r2SCAN meta-GGA gives SrAg₁₂ (I4/mmm) a density of 9.11 g/cm³, an energy above competing phases of 20 meV/atom, a cohesive energy of 2.85 eV/atom and a states at Fermi level of 0.30 per eV per atom. Boltzmann equation in r2SCAN+rVV10, with Mg's mass set to 65.4 predicts that MgZn₂Te₃ (Cc) (temperature: 300, mass of: Mg, mass: 65.4) has a mean lattice thermal conductivity at 300 K by the Boltzmann equation in r2SCAN, with one element's mass changed of 10.52 W/(m K), a lattice thermal conductivity in its best direction at 300 K by the Boltzmann equation in r2SCAN, with one element's mass changed of 11.23 W/(m K), a lattice thermal conductivity in its worst direction at 300 K by the Boltzmann equation in r2SCAN, with one element's mass changed of 10.10 W/(m K), a ratio of the best direction's lattice thermal conductivity to the worst's at 300 K by the Boltzmann equation in r2SCAN, with one element's mass changed of 1.11, a mean lattice thermal conductivity with one isotope of each element at 300 K by the Boltzmann equation in r2SCAN, with one element's mass changed of 10.79 W/(m K) and a mean width of the phonons, as a share of their frequency, at 300 K by the Boltzmann equation in r2SCAN, with one element's mass changed of 1.09 %.